Simulation summary

When a neutral Cd vacancy in PbCdTe2 [R-3m] (28-atom cell) is calculated with r²SCAN (remark: doubtful), the density of states within about 0.4 eV of the Fermi energy is 0.292 states/eV per atom.
When a (11-20)-oriented surface of wurtzite AlP (5.8 Å film) is calculated with PET-OMat-S (machine-learned potential), the specific surface energy is 0.84 J/m2.
When InScGa2O6 [No. 146] is calculated with r²SCAN, the incompressibility is 206 GPa.
When Rh4ZnMgO8 [No. 216] is calculated with GGA-PBE, the Voigt–Reuss–Hill shear modulus is 55.95 GPa, the polycrystalline Young's modulus (Hill) is 151.5 GPa, the largest normal-mode wavenumber at the simulation cell's Brillouin-zone center is 583.8 cm^-1, the excess enthalpy over a mechanical mixture of Fd-3m ZnRh2O4 and Fd-3m MgRh2O4 is -1.674 meV per atom, the Voigt-Reuss-Hill Poisson ratio ν_VRH is 0.354 and the vL (polycrystal) is 6.153 km/s.
Experimentally, SiO2 (quartz, P3121) has a band gap of 9.0 eV (approximate). When α-cristobalite SiO2 is calculated with HSE, the theoretical Eg is 7.36 eV.
We ran GGA-PBE on Pt substituting for Ag in Y2CoAgSb2 [R3m] (1 in 4) (remark: doubtful: it includes the strain energy of another functional's geometry) and found that its substitution energy is -1.42 eV.
We ran LDA (VWN) on a (110)-oriented surface of Mo2WTa [No. 225] (9.0 Å film) (remark: doubtful) and found that its density of states within about 0.2 eV of the Fermi energy is 0.693 states/eV per atom.
In the lab, GeO2 (P3221) shows a band gap of 6.6 eV (hexagonal, quartz type). When hexagonal GeO2 is calculated with HSE06@PBE, the theoretical Eg is 5.04 eV.
When Sn3TiS4TeSe3 [No. 8] is calculated with GGA-PBEsol, the theoretical Eg is 0.00 eV.
When a (101)-oriented surface of NiMg2 [No. 140] (5.9 Å film) is calculated with MACE-MPA-0 (machine-learned potential), the specific surface energy is 0.98 J/m2.
We ran LDA on η2-CuAl and found that its density of states within about 0.4 eV of the Fermi energy is 0.198 states/eV per atom.
We ran GGA-PBE on SiGe [Pmna] and found that its heat of formation is 0.02 eV per atom.
We ran GGA-PBE on Co3Ge2 [P-6m2] and found that its density of states within about 0.2 eV of the Fermi energy is 0.854 states/eV per atom, its spin polarization P close to the Fermi level is -26.53 % and its largest local magnetic moment (spin contribution) is 0.820 μB.
We ran r²SCAN on the (001) surface of YbSi [Cmcm] (5.8 Å film) (remark: doubtful: two programs disagree under PBEsol) and found that its specific surface energy is 1.10 J/m2.
We ran PBE+D3(BJ) on an antimony-for-sulfur substitution (site 3 of 3) in MoTiS3Se [No. 156] (1 in 12) and found that its lattice parameter a is 3.232 Å, its lattice parameter c is 12.42 Å, its average distance from the dopant site to its 3 nearest neighbors is 2.925 Å and its relative change in mean atomic volume is 2.534 %.
When InK6As3 [No. 11] is calculated with GGA-PBE, the ρ_calc is 2.752 g/cm^3, the average nearest-neighbor distance is 3.087 Å, the lattice parameter a is 10.27 Å, the b-axis lattice constant is 5.883 Å, the lattice parameter c is 11.67 Å and the conventional unit cell angle β is 100.6 degrees.
When a neutral O interstitial in Cu2O [Pn-3m] (24-atom cell, Cu-rich) is calculated with revPBE+D3(BJ) (remark: doubtful: it includes the strain energy of another functional's geometry), the E_f is 0.37 eV.
We ran r²SCAN on GeSiO4 [No. 20] and found that its lattice parameter a is 7.035 Å, its b-axis lattice constant is 7.043 Å, its lattice parameter c is 6.942 Å, its ρ_calc is 3.181 g/cm^3, its average nearest-neighbor distance is 1.640 Å and its smallest interatomic separation is 1.621 Å.
We ran optB88-vdW on a (100)-oriented surface of D022 Al3Nb (7.6 Å film) (remark: doubtful: it includes the strain energy of another functional's geometry) and found that its specific surface energy is 2.08 J/m2.
We ran GGA-PBEsol on a (11-20)-oriented surface of Sn2GeSTe2 [No. 156] (4.2 Å film) and found that its theoretical direct band gap is 1.068 eV.
We ran r²SCAN+rVV10 on Mg4TeSSe2 [No. 121] and found that its excess enthalpy over a mechanical mixture of P-4m2 Mg2SSe and P-4m2 Mg2TeSe is 2.034 meV per atom.
When TiSiO4 [No. 30] is calculated with GGA-PBE, the lattice parameter a is 4.759 Å, the b-axis lattice constant is 4.402 Å and the lattice parameter c is 5.224 Å.
We ran LDA on a (11-20)-oriented surface of BiNi2Y2Sb [No. 160] (4.5 Å film) and found that its electron affinity is 2.97 eV.
When a sheet of SnNb2S6 [C2/m] (2 layers) is calculated with PBE+D3(BJ), the average nearest-neighbor distance is 2.502 Å, the thickness t measured between outermost atomic centres is 9.343 Å and the mean interlayer d-spacing is 5.513 Å.